DFT results

| Formula | System | Functional | ρ_calc [g/cm3] | Mean nearest-neighbour distance [Å] | Minimum distance from F to its nearest neighbors [Å] | Longest F–X distance (X = first-shell neighbor) [Å] |
|---|---|---|---|---|---|---|
| tetrafluoromethane phase II | at 1 GPa | HSE06+D3 | 2.408 | 1.325 | 1.324 | 1.325 |